Simulation summary

| Crystal | Case | Functional | Remark | Initial-state Si 2p binding-energy shift caused by the defect (one atom 2.1 Å from the defect's centre, the lower in value of 2 sorts there) [eV] | Initial-state Si 2p binding-energy shift caused by the defect (one atom 2.1 Å from the defect's centre, the higher in value of 2 sorts there) [eV] | Initial-state Si 2p binding-energy shift caused by the defect (one atom 2.4 Å from the defect's centre) [eV] | Initial-state Si 2p binding-energy shift caused by the defect (one atom 2.6 Å from the defect's centre) [eV] | Initial-state Si 2p binding-energy shift caused by the defect (one atom 3.5 Å from the defect's centre, the lower in value of 2 sorts there) [eV] | Initial-state Si 2p binding-energy shift caused by the defect (one atom 3.5 Å from the defect's centre, the higher in value of 2 sorts there) [eV] |
|---|---|---|---|---|---|---|---|---|---|
| SiO2 on (001) silicon | N on Si's site with added H (charge 0; 3.5 Å into the Si from the interface; nearest its centre are H at 1.1 Å, N at 1.1 Å and Si at 2.1 Å) in a stack | PBEsol on HSE06 geometries | atoms' shifts narrowly missed their lab check; one small model of the interface | 0.67 | 0.75 | 0.64 | -0.41 | 0.04 | 0.17 |